Calculated properties

non-spin-polarized r2SCAN+rVV10//rev-vdW-DF2 in VASP run on NH* + O* → OH* + N* on Mo(110) (remark: the same calculation in rev-vdW-DF2 missed its lab check; these minima needn't be the lowest) finished: forward energy barrier measured from the nearest reactant-side minimum along the reaction path = 1.593 eV, reverse activation energy relative to the adjacent product-side local minimum = 0.647 eV
r2SCAN-D4/SMD//B3LYP-D4 run on Si–N bond cleavage in the silicon nitride cluster model Si(OH)₃-N(SiH₃)₂ by HF with H₃PO₄ in aqueous solution, 3 further explicit waters, etchant at 1 mol/L, its parts already together, associative path (remark: this method missed its lab check; ωB97M-V's Si-N barriers are far below those from measured etch rates) finished: overall free-energy barrier ΔG‡ (25 °C, largest climb from the reactants or any earlier minimum) = 51.1 kJ/mol, log10 of the Eyring rate constant per bond (s⁻¹) at 25 °C and 1 M preassociated etchant = 3.8
LAK on r2SCAN geometries run on amorphous In-Ga-O with In:Ga = 3:1, O atom (bonded to 4 In; 3.24 Å from the defect) at an O vacancy (charge +2; the missing O was bonded to 3 In and 1 Ga; nearest metals In at 2.4 Å, In at 2.4 Å, In at 2.7 Å, Ga at 3.0 Å and Ga at 3.5 Å) (remark: such values missed their lab check; a learned potential made the glass; includes a lasting rearrangement of the glass) finished: ¹⁷O C_Q = -1.86 MHz
ωB97M-V without VV10//ωB97X-D3(BJ) run on gaseous FNO, name: nitrosyl fluoride (remark: not checked against measurements) finished: orientationally averaged static electronic polarizability = 2.49 Å³
r2SCAN+rVV10//rev-vdW-DF2 run on the reaction CH2C* → CHC* + H* on Ni/Si-terminated NiSi(111) (remark: the same calculation in rev-vdW-DF2 missed its lab check) finished: forward barrier E_a,fwd, referenced to the adsorbed reactant = 1.68 eV
B3LYP-D4/C-PCM with 12 explicit outer waters run on B(HO₂)₂(OH)₂⁻ (aq), tetrahedral, singlet, ligand bound by 2 O, protonated at O ×2; ligand, in any protonation state: peroxide finished: B–O(ligand) distance (mean) = 1.495 Å, B–O(H) bond length (avg.) = 1.456 Å, number of H-bonds donated by the solute to the outer waters = 4, count of accepted hydrogen bonds from outer-sphere water = 8
PBE0-D3(BJ) run on gaseous SiCl(OH)3 finished: molecular dipole moment = 0.65 D, energy of the highest occupied molecular orbital = -9.19 eV, theoretical frontier orbital energy gap = 8.62 eV, vibrational zero-point energy = 118.4 kJ/mol, absolute entropy at 298 K (standard state) = 344 J/(mol K), harmonic vibrational frequency of the most intense IR band = 821 cm^-1
r2SCAN+rVV10 run on monolayer h-BN, etch step ClF3(g) → ClF2 (near the surface, with no covalent bond to it) + F (on 1 B), where the ClF2 is held as an anion (ClF3 breaking its Cl-F bond), 1.35 nm² cell (remark: charges from the smooth valence density) finished: net Bader charge on the atoms originating from the gas at the transition state = -0.65 e, total QTAIM charge of the gas-derived atoms with the reaction products adsorbed = -1.27 e
LAK + Boltzmann transport with a constant mean free path run on B2 NiAl (Pm-3m), r2SCAN structure (remark: the same calculation in r2SCAN missed its lab check) finished: apparent carrier concentration from the magnitude of the mean Hall coefficient at 295 K = 9.99 ×10²² cm⁻³, Hall mobility μ_H at 295 K per nanometer of mean free path = 0.856 cm² V⁻¹ s⁻¹
transition-state theory on optB88-vdW//r2SCAN+rVV10 run on dehydrated surface of amorphous SiO₂ bearing strained, exposed Si centers and 1.4 free OH groups per square nanometer, GeH4 adsorbed, 1.45 nm² cell (remark: not checked against measurements; one patch of a glass that a learned potential made; the slab has a lower form) finished: molecular desorption activation energy from the local Arrhenius slope at 250 °C = 0.30 eV, log10 k_des (k_des in s⁻¹) for desorption of the intact molecule at 150 °C = 10.4, log10 k_des (k_des in s⁻¹) for desorption of the intact molecule at 250 °C = 11.1, log10 k_des (k_des in s⁻¹) for desorption of the intact molecule at 350 °C = 11.6, log10 k_des (k_des in s⁻¹) for desorption of the intact molecule at 450 °C = 11.9
rev-vdW-DF2//r2SCAN+rVV10 run on amorphous Si₃N₄ with 4.3×10¹⁴ cm⁻² NH₂ and 4.3×10¹⁴ cm⁻² NH, bis(ethylcyclopentadienyl)ruthenium adsorbed on a full inhibitor layer of butyltrihydroxysilane (bound by Si(nBu)(OH)3 + NH2* → SiC4H11O3* + NH3; 3.4 per nm²), 1.16 nm² cell (remark: not checked against measurements; one patch of a glass that a learned potential made; the slab has a lower form) finished: adsorption energy for molecular (undissociated) adsorption, negative if favourable = -0.86 eV
B2GP-PLYP-D3(BJ)//ωB97X-D3(BJ) run on the gas-phase dissociative electron attachment e⁻ + NiCp(OH) → Ni(OH) + Cp⁻ (remark: not checked against measurements; spin-contaminated; an electronic state is unsure) finished: thermochemical threshold at 0 K = 1.99 eV
HSE06 on r2SCAN geometries run on non-crystalline InGaZnO₄ formed by cooling at 270 kelvin per picosecond, O atom (bonded to 3 In and 1 Ga; 3.29 Å from the defect) at an O vacancy (charge 0; the missing O was bonded to 2 In and 1 Ga; nearest metals Ga at 1.1 Å, In at 2.0 Å, In at 3.0 Å, Zn at 3.2 Å and In at 3.6 Å) (remark: such values missed their lab check; a learned potential made the glass; includes a lasting rearrangement of the glass) finished: ¹⁷O C_Q = -2.42 MHz
CCSD(T)//ωB97X-D3(BJ) run on gas-phase dissociation SiF2(OEt) → SiF2 + OEt (remark: not checked against measurements; a structure keeps a stray imaginary mode) finished: D_0 = 2.88 eV
transition-state theory on rev-vdW-DF2//r2SCAN+rVV10 run on adsorbate-free Si₀.₇₅Ge₀.₂₅(001)-(2×1), reaction GeH4(g) → GeH3* + H* (dissociative adsorption) at the two atoms of one dimer (bare Si and bare Si), 2.41 nm² cell (remark: r2SCAN+rVV10 missed its lab check on barriers; one random arrangement of the alloy) finished: base-10 logarithm of the per-site rate (s⁻¹, per free site) of barrier crossing from the gas at 1 Torr and 400 °C = 2.3, base-10 logarithm of the per-site rate (s⁻¹, per free site) of barrier crossing from the gas at 1 Torr and 600 °C = 2.5, base-10 logarithm of the per-site rate (s⁻¹, per free site) of barrier crossing from the gas at 1 Torr and 800 °C = 2.6, base-10 logarithm of the per-site rate (s⁻¹, per free site) of barrier crossing from the gas at 1 Torr and 1000 °C = 2.8, log10 k (s⁻¹) for barrier crossing from the adsorbed state, 400 °C = 8.8, log10 k (s⁻¹) for barrier crossing from the adsorbed state, 600 °C = 9.6
PBE0-D3(BJ)//ωB97X-D3(BJ) run on gas-phase dissociation Ru(C2Me2)(CO)4 → Ru(CO)4 + MeC≡CMe, C2Me2: 2-butyne (remark: not checked against measurements) finished: D_0 = 1.11 eV
LC-ωPBE-D3(BJ)/SMD//B3LYP-D4 with no outer waters run on aqueous conversion of [MoO2(C6H5O)(OH)(H2O)2] (distorted octahedral, singlet, ligand bound by 1 phenolic O) to [MoO2(C6H6O)(OH)2] (trigonal bipyramidal, singlet, ligand bound by 1 phenolic OH), balanced by liquid water; ligand, in any protonation state: phenolate (remark: not checked against measurements) finished: change in standard Gibbs free energy at 25 °C = 1.1 kJ/mol
ωB97M-V//ωB97X-D3(BJ) run on gas-phase ion-pair formation e⁻ + ZrCl3(StBu) → ZrCl3⁻ + StBu⁺ (rearranged) + e⁻ (remark: not checked against measurements; a ground state's spin is unsure) finished: thermochemical threshold at 0 K = 8.47 eV
DD-r2SCAN run on silicon (Si), interstitial Au (Auᵢ), net spin 1 μB at charge 0 and 0 μB at charge -1, in a metastable form at charge 0 (remark: one charge is never the lowest (negative U); one vibration describes it poorly; from an extrapolated curve; such values missed their lab check) finished: electron–phonon coupling strength (Huang–Rhys factor) in charge state -1, from the geometry of charge state 0 = 62
scalar-relativistic PBE0 run on single gas-phase pair of neutral Al and Mo atoms, lowest electronic state found, relative to the separate atoms (remark: not checked against measurements) finished: interaction energy ΔE_int at 0.5 Å = 1070.5 eV, interaction energy ΔE_int at 0.6 Å = 599.2 eV, interaction energy ΔE_int at 0.7 Å = 365.4 eV, interaction energy ΔE_int at 0.8 Å = 236.2 eV, interaction energy ΔE_int at 0.9 Å = 156.2 eV, interaction energy ΔE_int at 1 Å = 102.6 eV
PBE0-D3(BJ)/SMD//B3LYP-D4 run on H₃O⁺-mediated hydrolysis of the Si–N bond of the SiO_xN_y model cluster Si(NHSiH₃)(OSiH₃)(OH)-NHSiH₃ in water, 3 further explicit waters, etchant at 1 mol/L, associative path (remark: this method missed its lab check; the change with temperature is unreliable; ωB97M-V's Si-N barriers are far below those from measured etch rates) finished: base-10 logarithm of the per-bond Eyring rate in s⁻¹ at 80 °C and an etchant concentration of 1 mol L⁻¹ = 3.3, base-10 logarithm of the per-bond Eyring rate in s⁻¹ at 160 °C and an etchant concentration of 1 mol L⁻¹ = 3.3
ωB97M-V/SMD//B3LYP-D4 run on second intermediate in the aqueous cleavage of the Si-O bond of Si(OH)F2-OSi(OH)3 (a cluster model of SiO2) by acid hydrolysis with H3O⁺, 3 further explicit waters, etchant at 1 mol/L, associative path; at this point: adduct finished: bond order (Wiberg) of the Si–O linkage to the departing fragment = 0.43, charge of the central Si in Knizia's intrinsic atomic orbital scheme = 2.01 e, IAO partial charge of the leaving oxygen atom = -0.88 e
optB88-vdW//rev-vdW-DF2 run on adsorbed H atom on CO-precovered Ru(0001), CO precoverage 7.9 × 10¹⁴ cm⁻², 1.02 nm² cell (remark: the same calculation in rev-vdW-DF2 missed its lab check on clean surfaces) finished: energy of formation from H₂(g) = -0.36 eV, coverage-induced change in adsorption energy from the clean surface (positive if weaker) = 0.20 eV
r2SCAN+rVV10 run on AlN (wurtzite), Sc content 25% of cation sites, (0001) film at 0% biaxial strain, one quasi-random Al36Sc12N48 cell finished: effective CN of Al = 4.0, average bond distance of Al to its bonded neighbors = 1.901 Å, effective CN of Sc = 4.0, average bond distance of Sc to its bonded neighbors = 2.072 Å, effective CN of N = 3.8, average bond distance of N to its bonded neighbors = 1.930 Å